First-principles data

Task: estimate the r²SCAN result for Cs₄AlGa₃H₈ (space group Cm).
Answer: directional harmonic mean hole mass ⟨1/m_h*⟩⁻¹ 0.264 m₀ and mixing energy relative to CsAlH₂ and CsGaH₂ in the Cmcm structure -3.425 meV atom⁻¹

Q: What does HSE12s give for the (110) surface of Ni4Cu (space group I4/m) (7.8 Å film) (remark: doubtful: the cells may be in different spin or electronic states, so their differences needn't come from the stated change)?
A: The density of electronic states g(E) within roughly 0.2 eV on either side of the Fermi level is 0.210 states/eV per atom, the spin polarisation in the vicinity of the Fermi level is -2.86 % and the max. atomic spin moment m_s is 1.065 μB.

Task: estimate the r²SCAN result for the (110) surface of WIr2In (space group P4/mmm) (16.1 Å film).
Answer: density of electronic states g(E) within roughly 0.2 eV on either side of the Fermi level 0.481 states/eV per atom

Task: estimate the r²SCAN result for the (100) surface plane of CoPtPdNi (space group I4̄m2) (7.5 Å thick).
Answer: E_surf 1.8 J/m^2

Q: What does PBEsol give for the neutral point defect Cu_U in CsUCuSe₃ (space group Cmcm) (36-site supercell)?
A: The density of electronic states g(E) within roughly 0.4 eV on either side of the Fermi level is 0.741 states/eV per atom, the spin polarisation in the vicinity of the Fermi level is 90.02 %, the total spin magnetic moment of the cell is 7 μB and the max. atomic spin moment m_s is 1.706 μB.

Task: estimate the HSE12 result for the (010) surface plane of Cd₂ZnWO₆ (space group P2₁/c) (11.0 Å thick).
Answer: EA 3.7 eV

Q: What does r²SCAN give for the (001) surface plane of AuZn₅ (space group P2₁/m) (11.3 Å thick) (remark: doubtful)?
A: The density of electronic states g(E) within roughly 0.2 eV on either side of the Fermi level is 0.257 states/eV per atom.

Q: What does r²SCAN give for the (110) surface plane of La₂ZnIn (space group P4/mmm) (10.6 Å thick) (remark: doubtful: the cells may differ in a second way, such as a distortion that only some of them made, so their differences needn't come from the stated change)?
A: The E_surf is 0.8 J/m^2.

Task: estimate the r²SCAN+rVV10 result for the point defect Zn_Ag in BaAg₂F₈ (space group I422) (1 in every 6 substituted).
Answer: total spin magnetic moment of the cell 1 μB and max. atomic spin moment m_s 0.293 μB

Task: estimate the PBEsol result for the neutral point defect Va_B in MgB₂S₄ (space group I4/m) (56-site supercell).
Answer: calculated largest E_g near the Fermi energy 2.185 eV and calculated HOMO-LUMO energy gap ΔE_HL 0.000 eV

Q: What does HISS give for the point defect Cd_In in Sc₆In₂O (space group Fm3̄m) (1 in every 8 substituted)?
A: The density of electronic states g(E) within roughly 0.4 eV on either side of the Fermi level is 0.838 states/eV per atom.

Q: What does HSE06 give for Sc₃PtZn₃Si₂ (space group P6̄2m) (remark: doubtful: it includes the strain energy of another functional's geometry)?
A: The E_f is -0.8 eV per atom.

Q: What does r²SCAN give for the point defect Au_Ni (site 3 of 3) in Co₃Ni₅ (space group Cmmm) (1 in every 20 substituted) (remark: doubtful: it includes the strain energy of another functional's geometry)?
A: The substitutional energy is 0.8 eV.

Q: What does SG4 give for the (110) surface plane of RuOsTe₄ (space group P2/m) (6.4 Å thick)?
A: The electron work function is 4.4 eV.

Q: What does PBEsol give for the (001) surface of LiGaSi2O6 (space group C2/c) (7.4 Å film)?
A: The calculated bandgap is 2.1 eV.

Q: What does r²SCAN+rVV10 give for Nb2Co3Ir3 (space group Fmmm)?
A: The density of electronic states g(E) within roughly 0.4 eV on either side of the Fermi level is 0.635 states/eV per atom and the mixing energy relative to NbIr₃ and NbCo₃ in the Pm3̄m structure is 13.90 meV atom⁻¹.

Q: What does PBEsol give for a (100)-oriented film of AuCu₂Zn (about 8 Å thick, with palladium in place of the outermost gold)?
A: The average nearest-neighbor distance ⟨d_NN⟩ is 2.563 angstrom, the thickness t measured between outermost atomic centres is 5.525 angstrom and the separation between a replacement atom and the closest atom in the rest of the thin film is 2.580 angstrom.

Task: estimate the optB88-vdW result for the neutral point defect Se_Te (site 1 of 2) in Hf₅S₅Se₃Te₂ (space group Cm) (30-site supercell).
Answer: calculated largest E_g near the Fermi energy 0.269 eV and calculated HOMO-LUMO energy gap ΔE_HL 0.269 eV

Task: estimate the HSE12s result for the (010) surface plane of Ag₂SiTe₃ (space group Cmc2₁) (7.6 Å thick).
Answer: calculated lowest direct bandgap 1.820 eV

Q: What does rMS-RPBEl give for the point defect K_Sr (16-fold site) in Sr₃Ag₁₁ (space group C2/m) (1 in every 6 substituted)?
A: The density of electronic states g(E) within roughly 0.4 eV on either side of the Fermi level is 0.324 states/eV per atom.

Task: estimate the PBEsol result for the (112̄0) surface plane of TiCoAl₂ (space group R3̄m) (6.9 Å thick).
Answer: magnetic moment 0.3 Bohr magnetons per atom

Q: What does LDA give for the (100) surface plane of NiAu₂In (space group I4/mmm) (8.1 Å thick) (remark: doubtful)?
A: The density of electronic states g(E) within roughly 0.2 eV on either side of the Fermi level is 0.583 states/eV per atom.

Q: What does BEEF-vdW give for the (110) surface plane of MnAu₈Cu₂ (space group C2/m) (7.7 Å thick)?
A: The density of electronic states g(E) within roughly 0.2 eV on either side of the Fermi level is 0.370 states/eV per atom, the spin polarisation in the vicinity of the Fermi level is -11.15 % and the max. atomic spin moment m_s is 4.078 μB.

Q: What does PBEsol give for the neutral point defect Va_N (site 4 of 5) in Ta₂NbV₂N₅ (space group P3m1) (40-atom simulation cell, with respect to the elemental phases)?
A: The E_form is 4.5 eV.

Task: estimate the HSE06 result for NaGaAs (space group C2/m).
Answer: minimum interatomic distance 2.516 angstrom

Task: estimate the r²SCAN result for the (110) surface plane of Hf₃Ru₂Ni (space group P4/mmm) (9.0 Å thick).
Answer: average nearest-neighbor distance ⟨d_NN⟩ 2.650 angstrom, separation of the film's two opposite outermost atomic planes 6.953 angstrom and minimum interatomic distance 2.566 angstrom

Task: estimate the HSE06 result for a neutral Ag-on-Cu antisite (site 1 of 3) in CaAg2Cu9 (space group C2/m) (36-atom cell, from the pure elements) (remark: doubtful: it includes the strain energy of another functional's geometry).
Answer: E_form 0.6 eV

Task: estimate the PET-MAD-S 1.6 (machine-learned potential) result for the (010) surface plane of NaLiTe (space group Pnma) (11.4 Å thick).
Answer: E_surf 0.4 J/m^2

Q: What does WC give for AuSnSb (space group P2₁3)?
A: The calculated bandgap is 0.0 eV.

Q: What does PET-OMAD-S (machine-learned potential) give for BaSrCaLaTe₄ (space group P2/m)?
A: The bulk elastic modulus is 39 GPa.

Q: What does HSE06 give for a neutral H interstitial in Mg2CdZn2O5 (space group R-3m) (40-atom cell, from the pure elements) (remark: doubtful: it includes the strain energy of another functional's geometry)?
A: The E_form is 2.5 eV.

Task: estimate the LDA result for the (100) surface plane of In₃P₂As (space group Pmn2₁) (4.2 Å thick) (remark: doubtful: it includes the strain energy of another functional's geometry).
Answer: E_surf 0.6 J/m^2